monoclinic AlAs4Ga3In2Sb2 (Cm) by PW91 (remark: doubtful: it includes the strain energy of another functional's geometry) → enthalpy of mixing ΔH_mix from the Cm end members In2Ga3AlAs6 and In2Ga3AlSb6 12.22 meV atom⁻¹